Simulation summary

Within r2SCAN+rVV10, a polar orthorhombic Hf₀.₅Zr₀.₅O₂(001) thin film (space group Pca2_1) with nickel (001) top and bottom electrodes shorted together (10 cation planes thick, ordered alloy, fcc Ni strained to fit the film, abrupt single-domain model, polarization counted from cubic fluorite, planes counted from the interface that the polarization points away from) (remark: not checked against measurements) is found to have an out-of-plane polar cation-anion offset in cation plane 2 of 0.30 Å, an out-of-plane polar cation-anion offset in cation plane 3 of 0.31 Å, an out-of-plane polar cation-anion offset in cation plane 4 of 0.31 Å, an out-of-plane polar cation-anion offset in cation plane 5 of 0.31 Å, an out-of-plane polar cation-anion offset in cation plane 6 of 0.31 Å and an out-of-plane polar cation-anion offset in cation plane 7 of 0.31 Å.

Within r2SCAN+rVV10, a TaC/Hf₀.₅Zr₀.₅O₂/TaC capacitor (polar Pca2_1 (001) film, (110) electrodes, short-circuited) (8 cation planes thick, ordered alloy, rock-salt TaC strained to fit the film, abrupt single-domain model, polarization counted from cubic fluorite, planes counted from the interface that the polarization points away from) (remark: not checked against measurements) is found to have an out-of-plane polar cation-anion offset in cation plane 2 of 0.18 Å, an out-of-plane polar cation-anion offset in cation plane 3 of 0.23 Å, an out-of-plane polar cation-anion offset in cation plane 4 of 0.23 Å, an out-of-plane polar cation-anion offset in cation plane 5 of 0.23 Å, an out-of-plane polar cation-anion offset in cation plane 6 of 0.22 Å and an out-of-plane polar cation-anion offset in cation plane 7 of 0.18 Å.

Within r2SCAN+rVV10, a ferroelectric o-phase (Pca21) HfO₂ (001) layer between two grounded Ti-terminated TiN (111) contacts (8 cation planes thick, rock-salt TiN strained to fit the film, abrupt single-domain model, polarization counted from cubic fluorite, with 1/2 F added for each outermost cation at its top interface, polarized toward the top interface, planes counted from the interface that the polarization points away from) (remark: not checked against measurements) is found to have an out-of-plane polar cation-anion offset in cation plane 2 of 0.26 Å, an out-of-plane polar cation-anion offset in cation plane 3 of 0.27 Å, an out-of-plane polar cation-anion offset in cation plane 4 of 0.27 Å, an out-of-plane polar cation-anion offset in cation plane 5 of 0.28 Å, an out-of-plane polar cation-anion offset in cation plane 6 of 0.28 Å and an out-of-plane polar cation-anion offset in cation plane 7 of 0.27 Å.

a shorted FeCAP made of (001)-oriented Pca21 Hf₀.₅Zr₀.₅O₂ and Ag(111) electrodes (8 cation planes thick, ordered alloy, fcc Ag strained to fit the film, abrupt single-domain model, polarization counted from cubic fluorite, polarized from bottom to top, with one O moved from the film's outermost layer into the electrode at the top interface, one per 79 Å², neutral cell, planes counted from the interface that the polarization points away from) was studied in r2SCAN+rVV10 (remark: not checked against measurements), where its out-of-plane polar cation-anion offset in cation plane 2 equals 0.31 Å, its out-of-plane polar cation-anion offset in cation plane 3 equals 0.32 Å, its out-of-plane polar cation-anion offset in cation plane 4 equals 0.31 Å, its out-of-plane polar cation-anion offset in cation plane 5 equals 0.32 Å, its out-of-plane polar cation-anion offset in cation plane 6 equals 0.33 Å and its out-of-plane polar cation-anion offset in cation plane 7 equals 0.34 Å.

a shorted capacitor of polar (Pca21) HfO2 (001) between Mo(110) electrodes (8 cation planes thick, bcc Mo strained to fit the film, abrupt single-domain model, polarization counted from cubic fluorite, with 1 O removed for each outermost cation at its top interface, polarized toward the top interface, planes counted from the interface that the polarization points away from) was studied in r2SCAN+rVV10 (remark: not checked against measurements), where its out-of-plane polar cation-anion offset in cation plane 2 equals 0.22 Å, its out-of-plane polar cation-anion offset in cation plane 3 equals 0.24 Å, its out-of-plane polar cation-anion offset in cation plane 4 equals 0.24 Å, its out-of-plane polar cation-anion offset in cation plane 5 equals 0.24 Å, its out-of-plane polar cation-anion offset in cation plane 6 equals 0.23 Å and its out-of-plane polar cation-anion offset in cation plane 7 equals 0.22 Å.

a RuAl/Hf₀.₅Zr₀.₅O₂/RuAl capacitor (polar Pca2_1 (001) film, (110) electrodes, short-circuited) (8 cation planes thick, ordered alloy, CsCl-type RuAl strained to fit the film, abrupt single-domain model, polarization counted from cubic fluorite, with 1 O removed for each outermost cation at its top interface, polarized away from the top interface, planes counted from the interface that the polarization points away from) was studied in r2SCAN+rVV10 (remark: not checked against measurements), where its out-of-plane polar cation-anion offset in cation plane 2 equals 0.28 Å, its out-of-plane polar cation-anion offset in cation plane 3 equals 0.30 Å, its out-of-plane polar cation-anion offset in cation plane 4 equals 0.30 Å, its out-of-plane polar cation-anion offset in cation plane 5 equals 0.30 Å, its out-of-plane polar cation-anion offset in cation plane 6 equals 0.31 Å and its out-of-plane polar cation-anion offset in cation plane 7 equals 0.31 Å.

a shorted FeCAP made of (001)-oriented Pca21 Hf₀.₅Zr₀.₅O₂ and Mo(110) electrodes (8 cation planes thick, ordered alloy, bcc Mo strained to fit the film, abrupt single-domain model, polarization counted from cubic fluorite, polarized from bottom to top, with one added O atom between cation planes 3 and 4 from the bottom, one per 79 Å², neutral cell, planes counted from the interface that the polarization points away from) was studied in r2SCAN+rVV10 (remark: not checked against measurements), where its out-of-plane polar cation-anion offset in cation plane 2 equals 0.27 Å, its out-of-plane polar cation-anion offset in cation plane 3 equals 0.25 Å, its out-of-plane polar cation-anion offset in cation plane 4 equals 0.27 Å, its out-of-plane polar cation-anion offset in cation plane 5 equals 0.28 Å, its out-of-plane polar cation-anion offset in cation plane 6 equals 0.29 Å and its out-of-plane polar cation-anion offset in cation plane 7 equals 0.28 Å.